Simulation summary

| crystal | system | functional | remark | ΔV_vac relative to the unmodified surface, referenced to the bulk-like potential in the slab interior [eV] |
|---|---|---|---|---|
| hydroxylated β-Ga2O3(010), with 5.8 terminal OH and 5.8 bridging OH per nm², after adsorbing 5.8 HCl per nm² | 1.37 nm² cell | RPBE//r2SCAN+rVV10 | a rebuilt layer, which a real surface needn't reach | 0.33 |
| originally clean (101̄0) surface of β-Si₃N₄ after replacement of 2 N with 3 O per site at a site density of 2.3 nm⁻² | 1.32 nm² surface cell | rev-vdW-DF2//r2SCAN+rVV10 | a rebuilt layer, which a real surface needn't reach | -0.22 |
| initially bare GaAs(110) surface at HF coverage of 2.2 nm⁻² | 1.35 nm² surface cell | r2SCAN+rVV10 | this method missed its lab check on level shifts | 0.57 |
| AlN(0001) surface with 3/4 ML NH₂ and 1/4 ML NH₃ atop Al, after substitution of F for 1.0 NH₂ per nm² | 1.00 nm² surface cell | r2SCAN+rVV10 | the polar slab has an unscreened field | 0.37 |